First-principles data

rev-vdW-DF2//r2SCAN+rVV10 run on NiCl₂(101̄4) facet, reaction Ni(hfac)* + Cl* → Ni vacancy + NiCl(hfac)(g) at a top Ni atom (originally bonded to 5 Cl), surface area of 1.44 nm² per cell (remark: not checked against measurements) finished: desorption energy of the etch product = 2.15 eV
DFT-r2SCAN run on R3m InGaZnO₄ with 25% of the In atoms replaced by Sn (3.1×10²¹ cm⁻³), crystalline, Ga and Zn in distinct layers, ordered neutral dopants, lattice constants fixed at pristine r2SCAN values, SOC neglected (remark: not checked against measurements; the Fermi level is uncertain) finished: Fermi level above the conduction band edge = 1.986 eV
LAK on r2SCAN geometries run on low-density amorphous InGaZnO₄ (5.53 g/cm³), In atom (bonded to 5 O; to 6 O without the defect; 2.58 Å from the defect) at an O vacancy holding one H (charge +1; as H on metal; the missing O was bonded to 2 In, 1 Ga and 1 Zn; nearest metals Ga at 1.7 Å, Zn at 2.0 Å, In at 2.6 Å, In at 2.9 Å and Ga at 3.2 Å) (remark: such values missed their lab check, which had only other elements; a learned potential made the glass) finished: quadrupole coupling C_Q of ¹¹⁵In = 170 MHz
r2SCAN on r2SCAN+rVV10 geometries run on free-standing (100) nanosheet of β-Ga₂O₃ (C2/m) containing 6 layers of cations, indexing cell 12.2 × 3.0 × 5.8 Å, surface cell 2×1, H₂O coverage per face: 2 per 35 Å² (remark: not checked against measurements; sensitive to the arrangement of H) finished: magnitude of the difference between its faces' vacuum levels = 0.41 eV